Relaxed structures from a DFT study of a Si dangling bond (backed by three O) near the interface of SiO2 on Si(111) (model 2)

They can include metastable forms and reference structures, such as a clean host or a free molecule. Learned potentials proposed many of the starting structures, and made any amorphous part.

A reaction's end (H5O84Si183, net moment 1 μB), relaxed in HSE06:
272
Lattice="11.5491 0 0 0 13.3358 0 0.6041 -0.0856 30.1759" pbc="T T T"
Si 4.113 -0.002 0.759
Si 2.178 3.254 0.809
Si 0.048 0.017 0.876
Si 9.831 3.324 0.945
Si 4.008 6.665 0.854
Si 0.195 6.863 0.918
Si 5.975 9.893 0.858
Si 6.022 3.299 1.004
Si 7.867 6.617 1.029
Si 2.006 9.971 0.998
Si 9.944 9.933 1.084
Si 7.831 0.012 1.159
Si 2.072 5.53 1.545
Si 2.088 12.267 1.493
Si 4.003 8.877 1.648
Si 0.218 2.219 1.662
Si 4.076 2.179 1.684
Si 5.914 5.533 1.719
Si 9.862 5.577 1.653
Si 7.919 8.859 1.714
Si 5.914 12.13 1.704
Si 9.78 12.181 1.779
Si 7.928 2.246 1.859
Si 0.222 8.891 2.087
Si 2.104 12.233 3.924
Si 0.204 2.209 4.031
Si 4.043 2.185 4.042
Si 2.097 5.526 3.956
Si 9.837 5.552 4.03
Si 4.028 8.879 4.022
Si 5.934 5.544 4.065
Si 7.896 8.88 4.071
Si 5.925 12.171 4.058
Si 9.802 12.199 4.114
Si 7.896 2.225 4.17
Si 0.201 8.871 4.349
Si 2.114 1.08 4.819
Si 5.954 1.069 4.846
Si 0.195 4.427 4.821
Si 4.009 4.419 4.813
Si 5.95 7.773 4.83
Si 3.986 11.1 4.815
Si 9.834 1.097 4.866
Si 7.888 4.469 4.854
Si 2.156 7.716 4.87
Si 9.781 7.74 4.911
Si 0.211 11.149 4.879
Si 7.865 11.093 4.859
Si 2.118 1.076 7.187
Si 5.955 1.076 7.198
Si 9.826 1.09 7.216
Si 0.199 4.42 7.183
Si 4.025 4.422 7.18
Si 7.888 4.45 7.206
Si 2.141 7.735 7.213
Si 9.791 7.746 7.249
Si 5.954 7.77 7.191
Si 0.204 11.128 7.22
Si 4.018 11.101 7.177
Si 7.879 11.094 7.202
Si 0.195 -0.006 8.021
Si 7.884 -0.022 7.983
Si 2.114 3.296 7.974
Si 5.958 3.309 7.955
Si 9.812 3.319 7.97
Si 0.195 6.639 7.973
Si 4.049 6.638 7.997
Si 7.858 6.657 8.019
Si 2.113 9.977 7.967
Si 5.946 9.994 7.968
Si 9.816 9.993 7.968
Si 4.035 13.309 8.002
Si 7.881 -0.029 10.339
Si 2.123 3.286 10.332
Si 5.966 3.306 10.316
Si 9.815 3.308 10.323
Si 11.746 6.64 10.322
Si 4.037 6.654 10.345
Si 2.12 9.99 10.313
Si 5.966 9.996 10.322
Si 9.82 9.992 10.322
Si 4.048 -0.028 10.368
Si 11.739 -0.021 10.368
Si 7.863 6.654 10.363
Si 4.057 2.199 11.143
Si 7.889 2.191 11.111
Si 11.733 2.197 11.129
Si 2.117 5.508 11.095
Si 5.935 5.519 11.118
Si 9.806 5.535 11.078
Si 4.042 8.898 11.103
Si 7.891 8.891 11.11
Si 11.748 8.874 11.082
Si 2.115 12.2 11.136
Si 9.8 12.206 11.136
Si 5.969 12.194 11.171
Si 2.114 5.492 13.44
Si 9.802 5.532 13.413
Si 11.768 8.876 13.424
Si 4.081 2.198 13.512
Si 7.899 2.186 13.468
Si 11.732 2.186 13.481
Si 5.91 5.522 13.459
Si 4.048 8.93 13.451
Si 7.908 8.885 13.462
Si 2.112 12.207 13.491
Si 9.791 12.206 13.495
Si 5.983 12.181 13.552
Si 2.155 7.73 14.136
Si 2.134 1.102 14.239
Si 7.86 4.43 14.163
Si 11.707 4.412 14.203
Si 5.954 7.768 14.158
Si 9.847 7.755 14.171
Si 11.718 11.094 14.238
Si 6.005 1.069 14.324
Si 9.81 1.087 14.317
Si 4.007 4.41 14.339
Si 4.017 11.139 14.359
Si 7.915 11.066 14.369
Si 2.209 7.699 16.449
Si 11.667 4.404 16.538
Si 7.814 4.462 16.481
Si 9.919 7.727 16.498
Si 5.967 7.792 16.477
Si 2.151 1.116 16.585
Si 11.709 11.088 16.585
Si 6.079 1.062 16.699
Si 9.805 1.088 16.704
Si 3.982 4.389 16.737
Si 7.96 11.001 16.765
Si 3.998 11.189 16.761
Si 7.92 6.703 17.166
Si 2.049 9.889 17.246
Si 11.852 6.609 17.258
Si 5.922 9.975 17.348
Si 11.796 -0.006 17.359
Si 1.96 3.297 17.428
Si 5.978 3.314 17.389
Si 9.676 3.382 17.351
Si 4.122 6.659 17.39
Si 4.087 0.169 17.542
Si 9.918 9.839 17.508
Si 7.962 13.206 17.592
O 7.904 6.782 18.798
O 1.709 9.523 18.828
H 6.094 3.373 18.874
O 11.908 0.065 19.002
O 1.637 3.23 19.049
O 9.404 3.62 18.968
O 4.255 6.826 19.032
O 4.176 0.671 19.129
Si 0.556 6.665 19.585
Si 5.586 9.773 19.636
Si 10.178 9.118 19.802
Si 8.264 -0.055 19.983
O 4.009 9.828 19.979
O 2.142 11.729 19.979
O 9.086 1.302 20.135
Si 7.611 7.605 20.133
O 10.996 7.739 20.055
Si 2.434 10.147 20.137
O 11.861 5.191 20.238
O 1.982 7.163 20.187
O 6.197 8.372 20.165
Si 1.188 12.981 20.316
Si 9.521 2.817 20.363
Si 0.829 3.654 20.387
O 8.692 8.786 20.357
O 6.296 10.975 20.449
Si 3.503 6.7 20.455
Si 3.82 0.693 20.718
O 11.086 2.764 20.739
O 9.135 12.121 20.725
O 10.867 10.231 20.759
O 6.897 0.086 20.861
O 2.209 0.769 20.855
O 3.558 5.145 20.88
O 7.599 6.461 21.251
O 4.414 12.651 21.323
H 1.942 9.627 21.405
Si 5.961 12.222 21.411
O 8.573 3.435 21.509
Si 10.442 11.593 21.517
O 11.657 12.649 21.453
O 4.465 1.867 21.628
O 1.809 3.419 21.65
O 4.089 7.486 21.74
Si 2.838 4.526 22.189
O 1.874 5.673 22.848
Si 7.588 6.463 22.852
Si 7.929 3.456 22.995
O 5.077 9.495 23.026
O 6.244 11.876 22.953
Si 4.878 2.536 23.055
O 6.492 2.711 23.054
O 3.998 3.916 23.137
Si 4.826 7.901 23.109
O 10.241 11.308 23.086
O 8.924 7.233 23.301
H 2.45 11.64 23.302
O 7.625 4.973 23.426
O 6.237 7.168 23.353
O 11.039 4.561 23.664
Si 0.675 5.646 23.931
Si 5.903 10.599 23.87
O 9.043 2.869 24.034
O 11.448 7.076 24.137
O 7.325 9.967 24.281
O 4.499 1.705 24.391
O 3.936 7.542 24.418
Si 9.897 7.409 24.56
Si 10.691 11.583 24.615
O 11.58 2.253 24.718
Si 10.454 3.397 24.651
O 11.358 13.04 24.786
O 9.599 8.88 25.135
O 4.987 11.055 25.114
O 11.796 10.523 25.16
O 2.243 0.812 25.29
O 1.453 5.131 25.254
Si 0.627 0.944 25.438
Si 8.456 9.986 25.418
O 9.3 11.377 25.454
O 9.443 6.404 25.736
Si 3.696 1.386 25.762
Si 3.916 7.539 26.036
O 10.232 3.988 26.162
O 2.584 10.788 26.246
Si 4.165 10.54 26.411
O 2.419 7.191 26.534
O 4.393 8.962 26.608
Si 1.026 10.552 26.58
O 4.612 0.387 26.657
O 3.445 2.678 26.704
Si 1.59 5.818 26.704
O 4.912 6.449 26.682
Si 10.175 5.468 26.817
O 7.604 9.74 26.773
O 11.882 1.023 27.025
O 11.628 6.06 27.189
O 0.757 9.206 27.45
O 12.023 11.781 27.456
O 6.966 12.796 27.599
O 2.351 4.84 27.713
O 4.747 11.343 27.68
O 9.736 13.093 27.688
Si 5.34 12.845 27.81
Si 11.336 13.154 27.946
Si 3.414 3.657 27.978
Si 5.32 5.889 28.14
O 4.887 4.324 28.179
O 9.353 5.532 28.206
O 6.898 6.103 28.311
Si 7.878 9.6 28.358
Si 8.382 12.566 28.383
O 8.643 8.165 28.494
O 8.637 10.989 28.745
Si 8.319 6.604 28.896
H 9.855 3.782 29.022
Si 0.795 8.958 29.049
O 4.951 0.035 29.295
O 2.944 2.943 29.348
O 4.59 6.651 29.371
O 6.606 9.578 29.375
O 11.808 0.045 29.46
O 10.396 3.127 29.478
O 0.793 7.389 29.53
O 2.175 9.651 29.586
O 8.267 0.105 29.718
H 6.735 3.177 29.696
O 11.03 9.69 29.678
